1. MgF2 in P42/mnm, rutile-type structure, in tension along [110], other stresses relaxed: r2SCAN (remark: this method missed its lab check; in r2SCAN an instability sets in before the peak) ideal tensile strength (first maximum of the true stress) 15.4 GPa, σ_ideal/E 0.074
2. Si3N4 in P31c, α-Si3N4-type structure, in tension along [10-10], other stresses relaxed: HSE06 on r²SCAN geometries (remark: the same calculation in r2SCAN missed its lab check) estimated ideal tensile strength σ_ideal at the r2SCAN peak-stress strain 56.5 GPa
3. perfect crystal of hcp Ru, pulled normal to (11-21) at 0 K with the lateral lattice held and no shear, in its smallest cell, which allows no slip: PBEsol (remark: not checked against measurements) theoretical tensile strength from the maximum of the normal stress–strain curve 50.0 GPa
4. GaAs in F-43m, periodically ordered alloy containing 1 Sb_As per 8 As lattice sites, neutral Ga8As7Sb cell of symmetry F-43m, in tension along [111], other stresses relaxed: PBEsol (remark: not checked against measurements; earlier instabilities weren't tested) ideal tensile strength (first maximum of the true stress) 11.9 GPa, nominal tensile strain at the stress maximum 15 %, change in ideal tensile strength relative to the pure host -7.1 %